DFT results

Within r²SCAN, VGa12Al6 in R-3 is found to have a reflectance (450 nm) of 74 %, a reflectance (550 nm) of 72 %, a reflectance (633 nm) of 73 % and a reflectance (650 nm) of 73 %.